Simulation summary

Th11Os14Ta4B2O20 (No. 123), temperature: 1200
functional: PET-MAD, by classical dynamics
average linear CTE (300–1200 K, MD with a universal MLIP): 10.2 ×10⁻⁶ K⁻¹